Computed values

Calculations on a neutral Ca self-interstitial (Ca_i) in monoclinic Ca-Ag-Zn compound CaAg8Zn4 (No. 12) (relative to the pure elements, supercell of 26 atoms) with HSE06 (remark: doubtful: it includes the strain energy of another functional's geometry) yield a defect formation energy of 2.67 eV.
Calculations on a neutral Hg vacancy (site 2 of 3) in Hg3ZnSe2Te2 (Pm) (32-atom cell, from the pure elements) with r2SCAN+SOC (remark: doubtful: it includes the strain energy of another functional's geometry) yield a defect formation energy of 1.15 eV.
With PBEsol, we obtain for a neutral La vacancy (V_La) (14-fold site) in triclinic La-Rh-In compound La3Rh2In3 (No. 2) (relative to the pure elements, supercell of 32 atoms) a defect formation energy of 2.49 eV.
With HSE06, we obtain for neutral Sc on the Y site (Sc_Y) (site 1 of 4) in monoclinic yttrium scandium aluminum nitride (Y6ScAlN8) (No. 10) (relative to the pure elements, supercell of 32 atoms) (remark: doubtful: it includes the strain energy of another functional's geometry) a defect formation energy of -0.41 eV.
With MACE-MPA-0 (machine-learned potential), we obtain for a neutral Bi vacancy (V_Bi) (12-fold site) in tetragonal lanthanum bismuth nitride (La7Bi3N2) (No. 139) (relative to the pure elements, supercell of 24 atoms) a defect formation energy of 3.58 eV.
Calculations on a neutral Co vacancy (V_Co) in tetragonal cobalt gold selenide (Co2AuSe4) (No. 141) (relative to the pure elements, supercell of 28 atoms) with HSE06 (remark: doubtful: it includes the strain energy of another functional's geometry) yield a defect formation energy of 3.30 eV.
Calculations on a neutral Y vacancy (V_Y) in rhombohedral yttrium scandium selenide (YScSe2) (No. 160) (relative to the pure elements, supercell of 28 atoms) with PBEsol yield a defect formation energy of 1.78 eV.
Calculations on a neutral Zn vacancy (V_Zn) in tetragonal Sc-Ni-Zn compound Sc4Ni5Zn (No. 123) (relative to the pure elements, supercell of 40 atoms) with PBEsol yield a defect formation energy of 1.91 eV.